crystal	space group	case	functional	remark	result
WOCl₄(g) + CH₃CH(CH₃)OH(g) → WO(CH₃CH(CH₃)O)Cl₃(g) + HCl(g)	-	-	PBE0-D3(BJ)//ωB97X-D3(BJ)	the same calculation in ωB97M-V missed its lab check on transition metals' reaction enthalpies	ΔH_rxn at 298 K -35.0 kJ mol⁻¹
non-crystalline In–Ga–Zn oxide with [In]:[Ga]:[Zn] = 2:1:3	-	Zn atom (bonded to 4 O; to 5 O without the defect; 2.65 Å from the defect) at interstitial H (charge -1; as a hydroxyl; nearest metals Zn at 2.3 Å, In at 2.5 Å, Zn at 2.6 Å, In at 2.8 Å and In at 2.8 Å)	LAK on r2SCAN geometries	such values missed their lab check; a learned potential made the glass; it may ionize in a larger cell; metals trap two of the electrons, and in HSE06 such forms are almost never as stable as charge +1	⁶⁷Zn NQCC (C_Q) 35.3 MHz
amorphous In-Ga oxide (In:Ga = 1:2)	-	O atom (neighbours Ga at 1.89 Å (which has 5 O), Ga at 1.91 Å (5 O), In at 2.20 Å (6 O)), defect-free, quenched sample 3, 1 eV broadening, energy scale calibrated to ZnO's measured peak	LAK with a full core hole on r2SCAN geometries	such values missed their lab check; a learned potential made the glass	O K-edge onset energy (σ = 0.25 Mb) 532.27 eV; center of gravity of the O K-edge absorption from 528 to 548 eV 538.82 eV; O K-edge XANES peak energy (peak 1 of 4) 533.9 eV; O K-edge photoabsorption peak location (no. 2 of 4) 537.2 eV; O K-edge absorption peak energy (3rd of 4 peaks) 539.7 eV; photon energy of the 4th of 4 absorption maxima at the oxygen K edge 546.5 eV
zirconium trialuminide	I4/mmm, #139	DO₂₃, (001) plane sheared in [110], with full relaxation of the other stresses	r2SCAN meta-GGA	-	strain perpendicular to the slip plane at a shear strain of 19.2% 2.1 %; strain perpendicular to the slip plane at a shear strain of 21% 2.2 %; strain perpendicular to the slip plane at a shear strain of 24.5% 2.5 %
reaction Ru(CH2CHCHCH2)(PhEt)* → Ru(cyclo[C(CHCH3)CHCHCHCHCH])(CH2CHCHCH2)* + H* on Ru(0001) precovered with 5.0 O per nm²	-	1.59 nm² cell, PhEt: ethylbenzene	harmonic transition-state theory on RPBE//rev-vdW-DF2	may be too fast, as any rise to the separated fragments isn't counted	decadic logarithm of the reactive sticking coefficient at 300 °C in the absence of blocking by the layer -13.2
gallium mononitride	-	Cd atom occupying a Ga lattice site adjacent to a Sc atom occupying a Ga lattice site, charge 0, spin 1/2, about Cs symmetry, nucleus: Ga with 4 N at 1.93 to 1.95 Å, 1.95 Å from the atom with the most spin	PBEsol on HSE06 geometries	the isotropic part lacks core polarization	gallium-69 contact hyperfine constant -47.6 MHz; b(⁶⁹Ga) (axial hf term, A∥ = a + 2b) 1.61 MHz
SrF₂(111) surface	-	ligand transfer F* + Hacac → acac* + HF, which hands acac to a top Sr atom (originally bonded to 7 F), A = 1.29 nm² per surface cell	rev-vdW-DF2//r2SCAN+rVV10	r2SCAN+rVV10 missed its lab check on barriers; a lower path may exist; the saddle may be that of another motion	activation energy Ea, referenced to the adsorbed state 0.97 eV; transition-state energy vs. reactants at infinite separation 0.25 eV; reverse activation energy from the adsorbed products 0.14 eV; largest cumulative energy rise from any state to a later one on the reaction and desorption pathway 1.25 eV
quartz (silicon(IV) oxide)	P3₂21, #154	C atom occupying a Si lattice site adjacent to a S atom occupying an O lattice site, ground-state structure at each charge state q	r2SCAN meta-GGA	its two charges lie on unlike sites or axes; not checked against measurements	E(+/0) - E_VBM 1.23 eV; dε(+1/0)/dP, referenced to the VBM -35 meV/GPa; d[EC − ε(+1/0)]/dP 128 meV/GPa
OH-covered wurtzite ZnO(0001) with 5.6 bridging OH groups per nm²	-	reaction OH* + N2H4 → NHNH2* + H2O (surface group's replacement), lateral cell area of 1.08 nm²	HSE06-D3(BJ)//r2SCAN+rVV10	not checked against measurements; the polar slab has an unscreened field; the product isn't quite the equation's	energy of the separated products relative to the separated reactants -0.30 eV; reaction energy from separated reactants to adsorbed products, before desorption -1.43 eV; ΔE_des of the gaseous product 1.12 eV
beta-trisilicon tetranitride	-	C atom occupying a N lattice site adjacent to the N vacancy, N sites with 3 Si ligands, mean bond length 1.74 Å, and 3 Si ligands, mean bond length 1.74 Å, net spin moment 0 μB when the charge is -2 and 1 μB when it is -3	r2SCAN meta-GGA	the pair isn't bound at some charges; this method missed its lab check	E(2−/3−) - E_VBM 4.87 eV; E_CBM - E(2−/3−) 0.11 eV
non-crystalline Ga₂O₃	-	Ga atom (bonded to 4 O; 3.06 Å from the defect) at interstitial H (charge +1; as a hydroxyl; nearest metals Ga at 2.4 Å, Ga at 2.5 Å, Ga at 2.8 Å, Ga at 3.0 Å and Ga at 3.1 Å)	r2SCAN meta-GGA	such values missed their lab check; a learned potential made the glass; includes a lasting rearrangement of the glass	⁷¹Ga QCC (C_Q) -13.4 MHz; η (EFG) 0.62
CH2NCCH adsorbed on Al/Cu-terminated θ-CuAl2(101)	-	-	optB88-vdW//rev-vdW-DF2	the same calculation in rev-vdW-DF2 missed its lab check on binding energies	Gibbs adsorption energy within the harmonic approximation at 200 °C and 10 Pa -1.19 eV; Gibbs adsorption energy within the harmonic approximation at 300 °C and 10 Pa -0.89 eV; Gibbs adsorption energy within the harmonic approximation at 400 °C and 10 Pa -0.60 eV
nucleophilic cleavage by F⁻ of the Si–N bond in the SiF₃-NHSiH₃ cluster model of Si3N4 in aqueous media	-	microsolvated by 2 extra waters, 1 mol/L etchant, associative route	LC-ωPBE-D3(BJ)/SMD//B3LYP-D4	this method missed its lab check	relative Gibbs energy of TS4 (Si-N bond breaking, 25 °C, separated reactants set to zero) -42.2 kJ mol⁻¹; Gibbs free energy of the product complex relative to the separated reactants at 25 °C -59.1 kJ mol⁻¹
glassy Y₂Si₂O₇	-	one Ar atom, lowest-energy interstitial site of one cell, centre 2.44 Å from the nearest pristine host atom, shortest contact with the host Ar···O 2.68 Å	PBE0-D3(BJ) on r2SCAN+rVV10 geometries	not checked against measurements; a learned potential made the glass	E_sol (vs. free gas, < 0 if bound) 0.62 eV
aqueous conversion of [Bi(C6H5O2)(H2O)6]²⁺ (distorted pentagonal bipyramidal, singlet, ligand bound by 1 phenolic O, protonated at phenolic O) to [Bi(C6H5O2)(H2O)5]²⁺ (pentagonal bipyramidal, singlet, ligand bound by 1 phenolic O and 1 phenolic OH, protonated at coordinated phenolic O)	-	balanced by liquid water; ligand, in any protonation state: catecholate	LC-ωPBE-D3(BJ)/SMD//B3LYP-D4 with no outer waters	not checked against measurements	standard free energy change ΔG° at 25 °C -17.5 kJ mol⁻¹
gold	Fm3̄m, #225	He interstitial at the (111) ISF	PBEsol on rescaled r2SCAN geometries (VASP)	not checked against measurements	E_seg at the most favorable fault site, negative for attraction to the fault -0.066 eV